{"compound": "bilayer of GaSe-type Ga2SeTe (Te-Ga-Ga-Se from the bottom) on SnSe2 with its upper layer shifted 5/12 of the cell's long diagonal from AbC CaaC stacking", "system": "A/B/C positions listed from the lowest plane, anions capitalized, commensurate cell from straining to a common lattice, AbC AbbA is at 1/3", "method": "r2SCAN+rVV10", "remark": "not checked against measurements; rough, as the gap is nearly or fully closed", "energy relative to AbC AbbA stacking [meV per unit cell]": 10.19, "interlayer distance between facing atomic planes [Å]": 3.400, "electrostatic potential step Δφ across the slab (vacuum above minus below) [mV]": -148.9}